## Ta3NbS8 (R-3m)
HSE06+D3(BJ) results
near-Fermi-level density of states (DOS, window half-width ≈ 0.4 eV): 0.403 states/eV per atom

## La₇Ni₁₆ (No. 42), platinum on the nickel site (PtNi) (6-fold site), 1 in 32
r2SCAN results
near-Fermi-level density of states (DOS, window half-width ≈ 0.4 eV): 0.621 states/eV per atom

## Nb₂Ge (No. 140), neutral interstitial nitrogen atom (Nᵢ), 24-atom cell
HSE06 results
near-Fermi-level density of states (DOS, window half-width ≈ 0.4 eV): 0.495 states/eV per atom

## AuAg2 (Fddd), Zn substituting for Ag (next to 8 Ag and 4 Au), 1 in 16
r2SCAN+SOC results
near-Fermi-level density of states (DOS, window half-width ≈ 0.4 eV): 0.274 states/eV per atom

## Sc₅Pt₄Sn (No. 123), hafnium on the scandium site (HfSc) (site 3 of 3), 1 in 20
r2SCAN+SOC results
near-Fermi-level density of states (DOS, window half-width ≈ 0.4 eV): 0.605 states/eV per atom

## Pt₅Zn₃ (No. 65), neutral zinc antisite on the platinum site (ZnPt) (site 1 of 3), 32-atom cell
PBEsol results
near-Fermi-level density of states (DOS, window half-width ≈ 0.4 eV): 0.449 states/eV per atom

## Y₃SeS₂ (No. 164), neutral selenium vacancy (VSe), 24-atom cell
PBEsol results
near-Fermi-level density of states (DOS, window half-width ≈ 0.4 eV): 0.483 states/eV per atom

## ordered RuCl₂.₅I₀.₅ (No. 38)
rVV10 results
near-Fermi-level density of states (DOS, window half-width ≈ 0.4 eV): 0.736 states/eV per atom

## Hf₂Mo₂C₃Si (No. 156), phosphorus on the carbon site (PC) (site 1 of 6), 5.56% P
HSE06 results
near-Fermi-level density of states (DOS, window half-width ≈ 0.4 eV): 0.289 states/eV per atom

## Sc₈Ge₃BiTe₄ (No. 166)
r2SCAN results
near-Fermi-level density of states (DOS, window half-width ≈ 0.4 eV): 0.251 states/eV per atom

## Pt7Cu5 (C2), Ga substituting for Pt (site 3 of 5), 1 in 21
PBEsol results
near-Fermi-level density of states (DOS, window half-width ≈ 0.4 eV): 0.833 states/eV per atom

## Ni₇Sn₈ (No. 10)
PBEsol results
near-Fermi-level density of states (DOS, window half-width ≈ 0.4 eV): 0.418 states/eV per atom